Computed values

Task: estimate the r2SCAN-L result for CoPd₈ [No. 139].
Answer: net magnetic moment μ 0.5 μ_B/atom

Task: estimate the PET-MAD-S 1.6+D3(BJ) (machine-learned potential) result for Hf2PtSe4Te2 [Cm].
Answer: lowest Γ-point phonon frequency excluding acoustic modes (imaginary reported as negative) 47.47 cm^-1

Q: What does PBEsol give for SnGe₃STe₃ [No. 6]?
A: The formation enthalpy is -0.2 eV/atom.

Task: estimate the HISS+SOC result for Ruddlesden-Popper Rb₃Cd₂Cl₇.
Answer: me* 0.44 m0

Task: estimate the HSE06 result for the (100) facet of MnAu₂Ag₆ [No. 12] (thickness t = 11.7 Å).
Answer: net magnetic moment μ 0.5 μ_B/atom

Task: estimate the r2SCAN+SOC result for cubic Laves phase TaCr₂.
Answer: mean density of states in a window of roughly ±0.4 eV centred on EF 0.939 states/eV per atom

Task: estimate the BLYP result for the point defect Ga_Si in GeSiN₂O [No. 9] (dopant: Ga, 16.7%).
Answer: calculated widest DOS gap near the Fermi level EF 3.656 eV and calculated electronic gap between occupied and empty levels 0.000 eV

As measured, TaAs2 (NbAs2 type, C2/m) has a density of 10.34 g/cm³ (X-ray density, X-ray diffraction).
Q: What does r2SCAN give for TaAs₂ [No. 139]?
A: The unit-cell edge length a is 3.420 Å, the lattice constant c is 8.527 Å, the crystallographic density Dx is 11.01 g/cc, the mean nearest-neighbour (NN) spacing is 2.759 Å and the closest atom–atom distance is 2.747 Å.